| crystal | space group | theory | result |
|---|---|---|---|
| Na4SbI | I41/amd | r²SCAN+rVV10 | nearest neighbours (Na–Sb) 3.08 Å; nearest neighbours (Na–I) 3.34 Å |
| RbLiCaBr4 | P21/m | r²SCAN+rVV10 | nearest neighbours (Li–Br) 2.41 Å; nearest neighbours (Ca–Br) 2.86 Å; nearest neighbours (Rb–Br) 3.25 Å |
| CaZnSi | Pnma | DFT-r2SCAN | nearest neighbours (Zn–Si) 2.53 Å; nearest neighbours (Ca–Zn) 3.00 Å |
| TaIrSi | Pnma | DFT-r2SCAN | nearest neighbours (Ir–Si) 2.39 Å; nearest neighbours (Ta–Si) 2.66 Å |